DFT results

The (100) surface of SrRh2Zn2 (I4/mmm) (10.6 Å film) was studied in r2SCAN+D3(BJ)-ATM, where its density of states within about 0.2 eV of the Fermi level equals 0.579 states/eV per atom.

Within DFT (PBEsol), orthorhombic lanthanum vanadite(100) surface (d_slab = 11.0 Å) (remark: not the ground state) is found to have a density of states within about 0.2 eV of the Fermi level of 0.534 states/eV per atom, a spin polarisation near the Fermi level of 97.16 % and a largest spin moment on one atom of 1.479 μB.

Within DFT (PBEsol), AgPdF₄ (C2/m) is found to have a density of states within about 0.2 eV of the Fermi level of 0.442 states/eV per atom, a shear modulus (Hill average) of 12.74 GPa, a Young's modulus (Hill average) of 35.98 GPa, a Poisson's ratio (Hill average) of 0.412, a longitudinal speed of sound in a polycrystal of 3.917 km/s and a transverse speed of sound in a polycrystal of 1.513 km/s.

Within r2SCAN meta-GGA, AlIn₂F₆ (C2/m) is found to have a density of states within about 0.2 eV of the Fermi level of 0.052 states/eV per atom.

SnNi (P6/mmm) was studied in HISS, where its density of states within about 0.2 eV of the Fermi level equals 0.449 states/eV per atom.

Within r2SCAN meta-GGA, InAg₂(010) surface (Pnma) (d_slab = 4.2 Å) (remark: doubtful) is found to have a density of states within about 0.2 eV of the Fermi level of 0.261 states/eV per atom.

The (10-10) surface of PdNi5 (P-62m) (15.1 Å film) was studied in DFT-LDA, where its density of states within about 0.2 eV of the Fermi level equals 1.890 states/eV per atom, its spin polarisation near the Fermi level equals -84.82 % and its largest spin moment on one atom equals 0.762 μB.

A thin (0001)-oriented layer of Ir₂Sc₄Si (~15 Å thick, indexed on the ordered crystal's axes) was studied in HSE06 hybrid DFT, where its density of states within about 0.2 eV of the Fermi level equals 0.442 states/eV per atom.